Calculated properties

Q: What does r2SCAN+rVV10 give for tetragonal (P42/nmc) HfO2 with Si on 3.12% of the cation sites (stress-free, one quasi-random Hf31SiO64 cell) (remark: this method missed its lab check)?
A: The E − E_Pca2_1 is 28.1 meV per formula unit.

Task: estimate the r2SCAN result for Be-doped orthorhombic Pbcn HfO₂ with 6.25% of cation sites doped and charge-compensating O vacancies on 3.12% of O sites (zero pressure, one Hf₃₀Be₂O₆₂ SQS) (remark: not checked against measurements).
Answer: E − E_Pca2_1 27.7 meV per formula unit

Q: What does PBEsol give for m-ZrO₂ (space group P21/c) with substitutional Nb at 3.12% of cation sites and N at 1.56% of anion sites (zero pressure, one Zr₃₁NbO₆₃N SQS) (remark: not checked against measurements)?
A: The E − E_Pca2_1 is -55.5 meV per formula unit.

Task: estimate the LDA result for tetragonal (P42/nmc) ZrO2 with Ge on 9.38% of the cation sites (stress-free, one quasi-random Zr29Ge3O64 cell) (remark: the same calculation in r2SCAN+rVV10 missed its lab check; the polar phase is strongly distorted).
Answer: E − E_Pca2_1 -51.7 meV per formula unit